r2SCAN meta-GGA predicts that O-deficient site (V_O) with 2 F added, close to the a-HfO2/a-InGaZn4O7 interface (0.6 Å into the amorphous InGaZn4O7 from interface 1) (remark: one site in one model; a nearby site is lower; a lower state of another sort isn't counted; includes a wider rearrangement of the stack; a lower structure may be missing; not checked against measurements) has a passivation reaction energy (negative if exothermic) exchanging atoms with F2 molecules (Fermi level at mid-gap of amorphous InGaZn4O7) of -6.28 eV and a passivation reaction energy (negative if exothermic) from 2 HF, releasing H2 (Fermi level at mid-gap of amorphous InGaZn4O7) of -0.65 eV.
HISS predicts that Al_Ga+F near the a-SiO2/a-InGaZnO4 interface (model 2) (4.1 Å into the amorphous InGaZnO4 from interface 1) (remark: one site in one model; includes a wider rearrangement of the stack; not checked against measurements) has a passivation reaction energy (negative if exothermic) exchanging atoms with F2 molecules (Fermi level at mid-gap of amorphous InGaZnO4) of -1.45 eV and a passivation reaction energy (negative if exothermic) from HF, releasing 1/2 H2 (Fermi level at mid-gap of amorphous InGaZnO4) of 1.59 eV.